Calculated properties

[ωB97M-V/SMD//B3LYP-D4] aqueous cleavage of the Ti-N bond of Ti(NH2)3-NHTi(NH2)3 (a cluster model of a nitrogen-rich nitride of Ti) by acid hydrolysis with H3O⁺, 3 more waters included explicitly, 1 mol dm⁻³ etchant, proceeds by hydrolysis (remark: this method missed its lab check; includes the metal's uptake of water; the metal may hold too few waters; forms with a further bridge, which can be much lower, were left out): complexation free energy at 25 °C (reactant complex minus separated reactants) = -437.7 kJ/mol, ΔG(separated reactants → TS) at 25 °C for Ti–N rupture = -387.4 kJ/mol, G(product complex) − G(separated reactants) at 25 °C = -423.6 kJ/mol
[r²SCAN+rVV10] w-GaN with 12.5% O on the anion sublattice and 4.17% compensating vacancies on the cation sublattice, unstrained Ga46N42O6 supercell: ECN of Ga = 4.0, mean interatomic distance from Ga to its bonded neighbors = 1.934 Å, ECN of N = 4.0, mean interatomic distance from N to its bonded neighbors = 1.940 Å, ECN of O = 2.8, mean interatomic distance from O to its bonded neighbors = 1.878 Å
[TASK] a-ZrO2/a-Al2O3 interface with a nearby oxygen vacancy, site in the amorphous Al2O3 film, 5.2 Å off interface 2, CN = 3 (Al) (remark: one site in one model; a metastable level in HSE06; a lower structure may be missing; the same calculation in HSE06 missed its lab check): defect level (+2/+1) above E_V of a-ZrO2 = 4.12 eV
[HSE06 on r²SCAN geometries] amorphous In-Ga-Zn-O (In:Ga:Zn = 1:3:2), O atom (neighbours Ga at 1.79 Å (which has 3 O), Ga at 1.99 Å (5 O), In at 2.14 Å (5 O); 2.1 Å from the defect) at an O vacancy (charge +1; the missing O was bonded to 2 Ga and 1 Zn; nearest metals Zn at 2.0 Å, Ga at 2.3 Å, Ga at 2.4 Å, Ga at 3.0 Å and In at 3.4 Å) (remark: not checked against measurements; a learned potential made the glass; this form is never the stable one in HSE06): isotropic hyperfine interaction constant of the ¹⁷O nucleus = -70.0 MHz, smallest-magnitude principal component of the oxygen-17 hyperfine interaction = -57.0 MHz, principal ¹⁷O hyperfine coupling constant of intermediate magnitude = -58.0 MHz, ¹⁷O hyperfine principal value (largest in magnitude) = -97.0 MHz